## La₂MnCoSi₂ (P-4m2, #115), +2% isotropic strain within the (001) plane
PBE results
ε_zz (z normal to the (001) plane): -2.892 %

## Ba₂RuMnBi₄ (I-4m2, #119), +1% isotropic strain within the (001) plane
PBE results
remark: doubtful
ε_zz (z normal to the (001) plane): -1.146 %

## LaSi₂NbO₈ (I-4m2, #119), +2.25% isotropic strain within the (001) plane
PBE results
ε_zz (z normal to the (001) plane): -1.137 %

## ordered Ga₀.₅Al₀.₅P (P-4m2, #115), +0.5% isotropic strain within the (001) plane
PBE results
ε_zz (z normal to the (001) plane): -0.441 %

## ordered SrHf₀.₅Zr₀.₅O₃ (P4/mbm, #127), +1.2% isotropic strain within the (001) plane
PBE results
ε_zz (z normal to the (001) plane): -0.594 %

## PdAuPb₄ (I422, #97), -2.4% isotropic strain within the (001) plane
r2SCAN results
ε_zz (z normal to the (001) plane): 3.539 %

## ordered BaZr₀.₅Ti₀.₅O₃ (P4mm, #99), -1% isotropic strain within the (001) plane
PBE results
ε_zz (z normal to the (001) plane): 0.912 %

## Al₂SnO₅ (P-1, #2), -1.6% isotropic strain within the (001) plane
PBE results
ε_zz (z normal to the (001) plane): 1.365 %

## La₂AlNiO₆ (P4/mmm, #123), +1% isotropic strain within the (001) plane
PBEsol results
ε_zz (z normal to the (001) plane): -0.615 %

## ordered Hf₀.₅Zr₀.₅NbO₄ (P-4m2, #115), -3% isotropic strain within the (001) plane
PBE results
ε_zz (z normal to the (001) plane): 1.924 %

## Sr₂TiRuO₆ (P4/mbm, #127), +1% isotropic strain within the (001) plane
PBE results
ε_zz (z normal to the (001) plane): -0.661 %

## LaYAl₂O₆ (I-42m, #121), -0.8% isotropic strain within the (001) plane
PBEsol results
ε_zz (z normal to the (001) plane): 0.598 %

## CsMn₂P₂ (I4/mmm, #139), -1.6% isotropic strain within the (001) plane
PBEsol results
ε_zz (z normal to the (001) plane): 1.244 %

## Ba2SbI (P4/mmm), +2.4% biaxial strain in the (001) plane
PBE results
ε_zz (z normal to the (001) plane): -0.371 %

## ordered Hf₀.₂₅Zr₀.₂₅Ti₀.₅O₂ (I-4, #82), -1.2% isotropic strain within the (001) plane
PBE results
ε_zz (z normal to the (001) plane): 0.958 %

## WSe₃ (P4/mbm, #127), +1.5% isotropic strain within the (001) plane
PBE+D3(BJ) results
ε_zz (z normal to the (001) plane): -0.588 %

## In₃NP₂ (Pm, #6), -0.8% isotropic strain within the (001) plane
r2SCAN results
ε_zz (z normal to the (001) plane): 0.464 %

## ordered AlP₀.₇₅As₀.₂₅ (I-42m, #121), +0.5% isotropic strain within the (001) plane
PBEsol results
ε_zz (z normal to the (001) plane): -0.520 %

## CeFeCoGe₂ (I-4m2, #119), +2% isotropic strain within the (001) plane
PBEsol results
ε_zz (z normal to the (001) plane): -1.715 %

## Pb₂HfTaO₆ (P4/mmm, #123), -1% isotropic strain within the (001) plane
PBEsol results
ε_zz (z normal to the (001) plane): 0.608 %

## Co₂ZrSi₂ (I4/mmm, #139), +1% isotropic strain within the (001) plane
PBEsol results
ε_zz (z normal to the (001) plane): -0.759 %

## LaCo₂B₂ (I4/mmm, #139), +1.6% isotropic strain within the (001) plane
r2SCAN results
ε_zz (z normal to the (001) plane): -1.221 %

## ε-TiH2 (I4/mmm), -0.8% biaxial strain in the (001) plane
r2SCAN results
ε_zz (z normal to the (001) plane): 1.127 %

## rutile-type ZrO2 (P42/mnm), +2.4% biaxial strain in the (001) plane
PBEsol results
ε_zz (z normal to the (001) plane): -1.428 %

## ordered Sc₀.₅In₀.₅Co₃N (P4/mmm, #123), -3% isotropic strain within the (001) plane
PBEsol results
ε_zz (z normal to the (001) plane): 2.533 %

## ordered W₀.₇₅Mo₀.₂₅Ge₀.₇₅Si₁.₂₅ (P4mm, #99), +2.4% isotropic strain within the (001) plane
PBEsol results
ε_zz (z normal to the (001) plane): -0.925 %

## ordered Ga₀.₅Al₀.₅As (P-4m2, #115), -3% isotropic strain within the (001) plane
PBEsol results
ε_zz (z normal to the (001) plane): 2.815 %

## chalcopyrite AgAlTe₂, +0.75% isotropic strain within the (001) plane
PBE results
ε_zz (z normal to the (001) plane): -0.981 %

## CuAlO₂ (I-42d, #122), +0.8% isotropic strain within the (001) plane
PBEsol results
ε_zz (z normal to the (001) plane): -1.037 %

## TiMoN (I4₁md, #109), -0.8% isotropic strain within the (001) plane
PBE results
ε_zz (z normal to the (001) plane): 1.501 %

## Mg₂ZnO₃ (I4/mmm, #139), -0.75% isotropic strain within the (001) plane
PBEsol results
ε_zz (z normal to the (001) plane): 0.606 %

## ordered Cd₀.₂₅Zn₀.₇₅S₀.₅Te₀.₅ (P-4m2, #115), -1.6% isotropic strain within the (001) plane
PBE results
ε_zz (z normal to the (001) plane): 1.925 %